fluorinated α-Al2O3(1-102), with 8.2 terminal F and 8.2 bridging F per nm², surface Al atom (bonded to 3 F and 3 O; 1.6 Å below the surface's top heavy atom; one of 10 alike) by r2SCAN ΔSCF on r2SCAN+rVV10 geometries (remark: its lab check passed, but had no case like this; the surface is metastable, as it has a lower form) => EB(Al 2p3/2) − EB(substrate Al 2p3/2) 0.19 eV, initial-state contribution to the Al 2p3/2 core-level shift relative to the substrate peak -0.37 eV, final-state term of ΔEB(Al 2p3/2) relative to the substrate peak 0.56 eV